DFT results

According to r2SCAN+D3(BJ)-ATM, monoclinic V₂Pt₃S₃Se₇ in Cm has a largest atomic spin magnetic moment of 1.256 μB. At the r²SCAN level, tetragonal Hf-Ti-Ga compound HfTi₂Ga₂(100) in P4/mbm (d_slab = 3.6 Å) shows an electron work function of 4.15 eV. At the HISS level, the (100) facet of tetragonal WVO₄ (tungsten vanadium oxide) in P4̄2₁m (d_slab = 9.4 Å) (remark: doubtful: it includes the strain energy of another functional's geometry) shows a surface energy γ of 0.85 J/m2. At the HSE level, O_N (next to 3 Hf and 3 Sc) in rhombohedral Sc₅Hf₃N₈ (scandium hafnium nitride) in R3̄m (on 1 of 16 sublattice sites) shows a density of states within about 0.4 eV of the Fermi energy of 0.189 states/eV per atom. According to GGA-PBEsol, Si_P in a sheet of germanium phosphide (on 1 of 18 sublattice sites) has a net μ_spin per cell of 1 μB and a largest atomic spin magnetic moment of 0.176 μB. According to BEEF-vdW, neutral Ni_Ru (site 2 of 3) in triclinic Nb-Ru-Ni-Al compound Nb₂Ru₃Ni₃Al₄ in P1 (pure-element reservoirs, 36-atom supercell) (remark: doubtful: it includes the strain energy of another functional's geometry) has a defect formation enthalpy ΔH_f of 0.47 eV. According to optB88-vdW, a neutral Cu-on-Co antisite (11-fold site) in Co2PtCu4Al3 in P3m1 (30-atom cell, from the pure elements) (remark: doubtful: it includes the strain energy of another functional's geometry) has a defect formation enthalpy ΔH_f of -0.51 eV. According to LDA, a two-dimensional (2D) nanosheet of rhombohedral SbInSeTe₂ in R3m (1 layer thick) (remark: doubtful) has an electron affinity of 4.51 eV. At the GGA-PBEsol level, neutral V_Te (site 5 of 5) in tetragonal La₄SbTe₇ in P4̄m2 (supercell size: 24 atoms) shows a density of states within about 0.4 eV of the Fermi energy of 0.329 states/eV per atom. At the HSE level, Pd_Bi (site 2 of 2) in rhombohedral barium bismuthate in R3̄ (on 1 of 8 sublattice sites) (remark: doubtful: a missing or small moment may come from starting with too little spin, or none) shows a calculated HOMO-LUMO gap of 0.000 eV. According to PET-MAD-S 1.6+D3(BJ) (machine-learned potential), Ge substituting for Si in Cu2HgSiSe4 in Pmn21 (1 in 4) has a substitution energy E_sub of 0.50 eV. According to PET-OMat-S (machine-learned potential), orthorhombic Lu-Ni-Ga compound LuNiGa₂ in Cmcm has an atomic volume of 16.6 Å3/atom.